Compound  Space group  Theory  Result
MnAuSb  F-43m  r2SCAN  formation energy from the elements -0.2 eV per atom
VNi5Cu2  I4/mmm  r2SCAN  second-order elastic constant C11 294 GPa; second-order elastic constant C12 163 GPa; second-order elastic constant C13 185 GPa; second-order elastic constant C33 266 GPa; second-order elastic constant C44 130 GPa; second-order elastic constant C66 132 GPa
In3SbSe6  P21/m  r2SCAN+rVV10  ΔE_hull 50 meV atom⁻¹; cohesive energy Ec 3.23 eV per atom; density ρ 6.05 g/cm³; ΔHf (incl. SOC) -0.530 eV per atom
Ca6Ag5  Immm  r2SCAN  occupation n_4d per Ag atom 9.9; band center ε_4d − EF of occupied Ag states -5.09 eV